K2FeF4 [I4/mmm] by HSE06 => electronic dielectric constant 2.04, refr. index 1.43, birefringence 0.011, normal-incidence reflectivity from ε∞ 0.031, high-frequency polarizability α∞ 6.90 Å³ per formula unit
Ca2ScTaO6 [P21/c] by r²SCAN => electronic dielectric constant 4.30, lattice contribution to the permittivity ε_latt 25.7, refr. index 2.07, birefringence 0.018, normal-incidence reflectivity from ε∞ 0.122, high-frequency polarizability α∞ 15.2 Å³ per formula unit
monoclinic SrPt(PO4)2 [No. 12] by HSE06 => electronic dielectric constant 3.33, refr. index 1.82, birefringence 0.095, normal-incidence reflectivity from ε∞ 0.085, high-frequency polarizability α∞ 15.9 Å³ per formula unit
triclinic ZnInGaSeS3 [No. 1] by r²SCAN => electronic dielectric constant 5.73, lattice contribution to the permittivity ε_latt 3.38, refr. index 2.39, birefringence 0.030, normal-incidence reflectivity from ε∞ 0.169, high-frequency polarizability α∞ 24.1 Å³ per formula unit
monoclinic YIn3S6 [No. 11] by HSE06 => electronic dielectric constant 7.21, refr. index 2.69, birefringence 0.111, normal-incidence reflectivity from ε∞ 0.209, high-frequency polarizability α∞ 35.0 Å³ per formula unit
Cs4Ni3F10 [Cmce] by r2SCAN+U and HSE06 => electronic dielectric constant 2.33, lattice contribution to the permittivity ε_latt 4.39, refr. index 1.53, birefringence 0.001, normal-incidence reflectivity from ε∞ 0.043, high-frequency polarizability α∞ 22.4 Å³ per formula unit
rock-salt CaTe [No. 225] by HSE06 => electronic dielectric constant 5.79, refr. index 2.41, birefringence 0.000, normal-incidence reflectivity from ε∞ 0.171, high-frequency polarizability α∞ 9.39 Å³ per formula unit
orthorhombic Sr2NbN3 [No. 36] by r²SCAN => electronic dielectric constant 5.15, lattice contribution to the permittivity ε_latt 6.28, refr. index 2.27, birefringence 0.036, normal-incidence reflectivity from ε∞ 0.151, high-frequency polarizability α∞ 15.6 Å³ per formula unit